Computed values

HSE06-D3(BJ)//r2SCAN+rVV10 run on amorphous SiO2 with 4.1 OH per nm², reaction O-H* + hexyne → O-(hexyne·H)* (hexyne = 3-hexyne), 1.45 nm² cell (remark: r2SCAN+rVV10 missed its lab check on barriers; one patch of a glass that a learned potential made; the slab has a lower form) finished: activation barrier relative to the adsorbed state = 1.81 eV, ETS − E(separated reactants) = 0.88 eV
rev-vdW-DF2//r2SCAN+rVV10 run on Si(100)-(2×1), with one OH and one H on each dimer, and every OH on the same side of the row, etch step (*Si)2(*SiH)Si(OH) + HF(g) → (*Si)(*SiH)SiF(OH) + *SiH (HF breaking the Si-Si back bond), 1.18 nm² cell (remark: r2SCAN+rVV10 missed its lab check on barriers) finished: Ea from the adsorbed state = 1.70 eV, transition-state energy vs. reactants at infinite separation = 1.01 eV, reverse barrier = 1.78 eV